Cs4TlCl5 (space group I4)
functional: SevenNet-l3i5+D3(BJ) (machine-learned potential)
E$_f$: -1.91 eV atom⁻¹

ScAlPAs (space group P3m1)
functional: MACE-MPA-0 (machine-learned potential)
second-order elastic constant C$_{44}$: 9.98 GPa
ν$_{VRH}$: 0.393
polycrystalline longitudinal sound velocity: 5.405 km/s
aggregate shear-wave velocity V$_S$: 2.273 km/s
Debye temperature (elastic): 262.0 K